Computed values

Ru2Al3 (space group No. 139), sodium diffusing by the vacancy mechanism, replacing ruthenium, with a ruthenium-site vacancy as its partner
functional: optB86b-vdW on r²SCAN geometries
remark: the same calculation in r2SCAN missed its lab check; an upper bound
activation energy of diffusion at a fixed vacancy concentration: 2.52 eV

HfC (space group No. 225), nickel diffusing by the vacancy mechanism, replacing hafnium, with a hafnium-site vacancy as its partner
functional: RPBE on r²SCAN geometries
remark: the same calculation in r2SCAN missed its lab check; a lower path may be missing
activation energy of diffusion at a fixed vacancy concentration: 2.28 eV

WC (space group P-6m2), Rh migration by the vacancy mechanism, on W's site, paired with a vacancy of W
functional: RPBE on r²SCAN geometries
remark: the same calculation in r2SCAN missed its lab check
activation energy of diffusion at a fixed vacancy concentration: 3.21 eV

Ni2Si (space group No. 62), rhenium diffusing by the vacancy mechanism, substitutional on the Ni site, paired with a Ni vacancy, b < a < c setting
functional: RPBE on r²SCAN geometries
remark: the same calculation in r2SCAN missed its lab check
activation energy of diffusion at a fixed vacancy concentration: 1.56 eV

ScAl (space group Pm-3m), Hf migration by the vacancy mechanism, on Sc's site, paired with a vacancy of Sc
functional: PBEsol on r²SCAN geometries
remark: the same calculation in r2SCAN missed its lab check; the whole cell distorts, so it may depend on the cell's size
activation energy of diffusion at a fixed vacancy concentration: 1.78 eV

W2C (space group No. 162), rhenium diffusing by the vacancy mechanism, replacing tungsten, with a tungsten-site vacancy as its partner
functional: optB86b-vdW on r²SCAN geometries
remark: the same calculation in r2SCAN missed its lab check
activation energy of diffusion at a fixed vacancy concentration: 2.45 eV

Ti5Si3 (space group No. 193), iridium diffusing by the vacancy mechanism, replacing titanium, with a titanium-site vacancy as its partner
functional: RPBE on r²SCAN geometries
remark: the same calculation in r2SCAN missed its lab check
activation energy of diffusion at a fixed vacancy concentration: 2.47 eV

NiAl (space group No. 221), iridium diffusing by the vacancy mechanism, replacing nickel, with a nickel-site vacancy as its partner
functional: r²SCAN
remark: this method missed its lab check
activation energy of diffusion at a fixed vacancy concentration: 3.48 eV